{"compound": "polar orthorhombic (Pca21) Hf0.5Zr0.5O2 with Al on 9.38% of the cation sites and V on 9.38% of the cation sites", "system": "stress-free, one quasi-random Hf13Zr13Al3V3O64 cell", "method": "LDA", "remark": "not checked against measurements", "bulk modulus (Voigt–Reuss–Hill average) [GPa]": 192, "arithmetic mean of the Voigt and Reuss shear moduli [GPa]": 77}
{"compound": "Pt2Al3", "space_group": "P-3m1", "system": "free-standing 0.98 nm diameter [2-1-10] nanowire, 20 atoms per repeat, as Al12Pt8, 300 K, current along the wire", "method": "RPBE on rescaled r2SCAN geometries", "remark": "not checked against measurements; partly reconstructed from the ideal cut", "G_ball [G₀]": 7.78, "ballistic conductance normalised to cross-sectional area [×10¹⁵ S/m²]": 0.777, "ballistic G/A as a fraction of the bulk value": 1.64, "electrical conductivity normalized to the bulk value for the same constant relaxation time": 1.02}
{"compound": "low quartz (SiO2)", "system": "Hf_Si-Hf_Si, charge -1, spin 1/2, about C1 symmetry, nucleus: O with 2 Hf at 1.93 to 1.97 Å, 1.97 Å from the atom with the most spin", "method": "HSE06", "¹⁷O Fermi contact term [MHz]": -8.34, "anisotropic ¹⁷O hyperfine coupling constant b (A∥ = a + 2b) [MHz]": -11.3, "spin-up minus spin-down electron count in the atom's Voronoi cell [electrons]": 0.089, "net s-electron spin within the atom's projector augmented-wave sphere [electrons]": 0.001, "site-projected net spin of p character (PAW sphere) [electrons]": 0.037}
{"compound": "hydrogen-passivated Ge(100)-2×1 surface with a single H on every dimer atom", "system": "Ta atom (in C8H24N4Ta; bonded to 4 N, and to Ge of the surface) of the adsorbed product of the step Ge-H* + Ta(NMe2)5 → Ge-Ta(NMe2)4* + HNMe2, surface concentration Γ = 0.78 nm⁻²", "method": "r2SCAN ΔSCF on r2SCAN+rVV10 geometries", "remark": "its lab check passed, but had no case like this; its calibration, in a metal, may not carry over; the product may have lower forms; less sure, as electrons probably drifted into a level that the hole pulls down; less sure for a transition metal in a compound", "binding energy E_b of the tantalum 4f7/2 level with respect to the vacuum level of the surface without adsorbates (calibrated to one measured line) [eV]": 29.78}
{"compound": "amorphous In-Zn oxide (In:Zn = 1:3)", "system": "O atom (bonded to 2 In and 1 Zn at 1.93 to 2.10 Å), defect-free, quenched sample 5", "method": "r2SCAN with semicore states", "remark": "such values missed their lab check; a learned potential made the glass", "¹⁷O QCC (C_Q) [MHz]": 5.42}
{"compound": "TaN", "space_group": "P-62m", "system": "ε phase, uniaxial tension along [10-10], other stresses relaxed", "method": "r2SCAN", "transverse strain ε_[-12-10] under an applied tensile strain of 1% [%]": -0.3, "transverse strain ε_[-12-10] under an applied tensile strain of 2.5% [%]": -0.8, "transverse strain ε_[-12-10] under an applied tensile strain of 5% [%]": -1.7, "transverse strain ε_[-12-10] under an applied tensile strain of 7.5% [%]": -2.6, "transverse strain ε_[-12-10] under an applied tensile strain of 10% [%]": -3.4, "transverse strain ε_[-12-10] under an applied tensile strain of 12.5% [%]": -4.5}
{"compound": "gaseous SnCl3(dmae)", "system": "name: trichloro(2-dimethylaminoethoxo)tin", "method": "binary-encounter-Bethe (BEB) theory on G0W0 levels//ωB97X-D3(BJ)", "remark": "not checked against measurements", "position of the maximum in the electron ionisation cross-section [eV]": 72}
{"compound": "(100)-cut slab of B1-MgO (Fm-3m) with 7 cationic layers and vacuum on both sides", "system": "1 Sr_Mg in a bare 3×3 cell of 79 Å², dopants in the first cation layer", "method": "r2SCAN+rVV10", "remark": "not checked against measurements", "solution energy (taking up rock-salt SrO and giving off rock-salt MgO) [eV per Sr]": 0.161, "doping-induced change in the vacuum level difference (dopant-side surface minus opposite surface) [eV]": -1.05}
{"compound": "a single Ag adatom on monolayer 1T-ZrS2", "method": "r2SCAN+rVV10", "remark": "may depend on the cell and k-mesh", "shortest distance to an S atom at the transition state of the lowest-barrier hop [Å]": 2.43, "height above the topmost atom of the clean surface at the saddle point of the lowest-barrier hop [Å]": 1.48, "Bader charge at the transition state of the lowest-barrier hop [e]": 0.54, "adatom local spin magnetic moment, magnitude, by Hirshfeld analysis at the saddle of the minimum-barrier hop [μB]": 0.00}
{"compound": "NbC", "space_group": "Fm-3m", "system": "silicon diffusion by exchange with a vacancy, replacing niobium, with a niobium-site vacancy as its partner", "method": "RPBE on r2SCAN geometries", "remark": "not checked against measurements; the ideal crystal is unstable in this method; activation energies built on it missed their lab check", "migration energy for three-dimensional diffusion [eV]": 3.69, "energy of the highest solute–vacancy exchange transition state above the lowest-energy solute–vacancy pair [eV]": 1.23}
{"compound": "amorphous gallium zinc oxide with an atomic Ga:Zn ratio of 1:1", "system": "Ga atom (bonded to 5 O; 3.97 Å from the defect) at an O vacancy holding two H (charge +2; as one H on metal and a hydroxyl; the missing O was bonded to 2 Ga and 1 Zn; nearest metals Ga at 1.5 Å, Zn at 2.4 Å, Ga at 2.5 Å, Zn at 3.1 Å and Zn at 3.3 Å)", "method": "r2SCAN", "remark": "such values missed their lab check; a learned potential made the glass", "⁷¹Ga quadrupolar coupling constant C_Q [MHz]": 21.9, "quadrupolar asymmetry parameter η_Q": 0.62}
{"compound": "N2H4* dissociation to NH2NH* + H* on O/Ru(10-15) with 8.9 O atoms/nm²", "system": "lateral cell area: 1.35 nm²", "method": "harmonic transition-state theory on RPBE//rev-vdW-DF2", "remark": "the layer rearranges into a higher form than its reference, and a lower one may exist; the search may have missed a lower arrangement of the layer", "log10(k_1/s⁻¹), forward step, T = 200 °C": -0.1, "log10(k_1/s⁻¹), forward step, T = 300 °C": 2.2, "log10(k_1/s⁻¹), forward step, T = 400 °C": 3.9, "common logarithm of the rate constant of the back reaction in s⁻¹ per site, at 300 °C and unit coverages": 7.1}